First-principles data

vdW-DF3-opt1 gives tetragonal B<sub>3</sub>N<sub>2</sub>Sb in P-4m2, no. 115 a ΔH<sub>f</sub> of -0.16 eV per atom.
PET-OMAD-S (machine-learned potential) gives cubic RuMoW<sub>2</sub> in Fm-3m, no. 225 (on the lattice of Nb2MoRu) (remark: without LO-TO splitting) a highest-frequency Γ mode without LO–TO splitting of 196 cm-1.